| Formula | Symmetry | System | Theory | Remark | Result |
|---|---|---|---|---|---|
| Sn2Si4C3Ge3 | P3m1 | at 4 GPa | rev-vdW-DF2 | - | density of states N(E) averaged over approximately EF ± 0.4 eV 0.271 states/eV per atom |
| Al₄TiC₄ | P-3m1 | - | DFT-PBE | - | density of states N(E) averaged over approximately EF ± 0.4 eV 0.145 states/eV per atom |
| Si3NbSe8 | Pm-3m | at 4.5 GPa | DFT-PBEsol | - | density of states N(E) averaged over approximately EF ± 0.4 eV 0.549 states/eV per atom |
| TaNb2WO8 | Cmm2 | - | DFT-PBEsol | - | density of states N(E) averaged over approximately EF ± 0.4 eV 0.411 states/eV per atom |
| Ta3WMo4N4 | P4mm | +0.75% biaxial strain in the (001) plane | DFT (LDA) | - | density of states N(E) averaged over approximately EF ± 0.4 eV 0.309 states/eV per atom |
| PdSe2 | Pa-3 | - | r²SCAN+rVV10 | - | density of states N(E) averaged over approximately EF ± 0.4 eV 0.541 states/eV per atom |
| Cu | Fm-3m | - | DFT (LDA) | - | density of states N(E) averaged over approximately EF ± 0.4 eV 0.317 states/eV per atom |
| Pd2Ni6Ge7Si | Pm | +1% biaxial strain in the (001) plane, other dimensions held | AM05 | - | density of states N(E) averaged over approximately EF ± 0.4 eV 0.319 states/eV per atom |
| CaMg₄Y | P-6m2 | biaxially strained by -0.8% in the (0001) plane | DFT-PBEsol | - | density of states N(E) averaged over approximately EF ± 0.4 eV 0.835 states/eV per atom; ΔE vs. the undeformed cell 0.888 meV per atom; mean in-plane stress (negative in compression) -0.650 GPa |
| TaNbMoP3 | Amm2 | -2% uniaxial strain along [100] | DFT-PBEsol | - | density of states N(E) averaged over approximately EF ± 0.4 eV 0.343 states/eV per atom; ΔE vs. the undeformed cell 5.728 meV per atom; applied uniaxial stress (σ > 0 for tension) -6.287 GPa |
| ScMn₄Al₈ | I4/mmm | uniaxial strain ∥ [100]: +1% | DFT-PBE | - | density of states N(E) averaged over approximately EF ± 0.4 eV 0.669 states/eV per atom |
| TiTaO₄ | Pmn2₁ | - | SCAN | - | density of states N(E) averaged over approximately EF ± 0.4 eV 0.395 states/eV per atom; spin polarization P close to the Fermi level 45.54 %; largest single-site spin moment (m_max) 0.439 Bohr magnetons |
| V7WCN5 | Amm2 | +3.6% shear strain between [100] and [010] | DFT-r2SCAN | - | density of states N(E) averaged over approximately EF ± 0.4 eV 0.471 states/eV per atom; ΔE vs. the undeformed cell 8.509 meV per atom; shear stress component 7.588 GPa |
| PtAl₄ | Ccce | - | DFT-PBE | - | density of states N(E) averaged over approximately EF ± 0.4 eV 0.402 states/eV per atom; max. Γ phonon freq. (computed cell) 357.6 1/cm |
| ZrTi₉Ge₆ | Amm2 | +1.6% biaxial (010) strain at constant perpendicular cell length | DFT-PBE | - | density of states N(E) averaged over approximately EF ± 0.4 eV 0.794 states/eV per atom; ΔE vs. the undeformed cell 7.655 meV per atom; mean in-plane stress (negative in compression) 4.378 GPa |
| HfSnSe₄ | Pmn2₁ | external pressure of 20 GPa | DFT (LDA) | - | density of states N(E) averaged over approximately EF ± 0.4 eV 0.223 states/eV per atom |
| GeSi₃C₃Sn | P3m1 | biaxially strained by -1% in the (0001) plane | rev-vdW-DF2 | - | density of states N(E) averaged over approximately EF ± 0.4 eV 0.173 states/eV per atom; ΔE vs. the undeformed cell 3.019 meV per atom; mean in-plane stress (negative in compression) -2.957 GPa |
| Co₈Si₃Ge | Pm | uniaxial strain ∥ [010]: -2% | DFT-PBEsol | doubtful: the average over energy may be far from the value at the Fermi level itself, and can even change the other way | density of states N(E) averaged over approximately EF ± 0.4 eV 0.999 states/eV per atom |
| W2Re2S4TeSe3 | Pm | - | DFT (LDA) | - | density of states N(E) averaged over approximately EF ± 0.4 eV 0.393 states/eV per atom |
| Al₁₂PbSn | P4/mmm | external pressure of 6 GPa | DFT-PBEsol | doubtful | density of states N(E) averaged over approximately EF ± 0.4 eV 0.561 states/eV per atom |
| RhTa₃O₈ | P2/m | - | DFT-PBE | doubtful: the average over energy may be far from the value at the Fermi level itself, and can even change the other way | density of states N(E) averaged over approximately EF ± 0.4 eV 0.363 states/eV per atom |
| Si₇C₆Ge | Imm2 | uniaxial strain ∥ [001]: +1.6% | PBE+D3(BJ) | - | density of states N(E) averaged over approximately EF ± 0.4 eV 0.076 states/eV per atom |
| NbMo₃S₄Se₄ | P3m1 | - | r²SCAN+rVV10 | - | density of states N(E) averaged over approximately EF ± 0.4 eV 0.196 states/eV per atom |
| TiCo₆Si₂Ge₄ | P-6m2 | - | DFT (LDA) | - | density of states N(E) averaged over approximately EF ± 0.4 eV 0.722 states/eV per atom |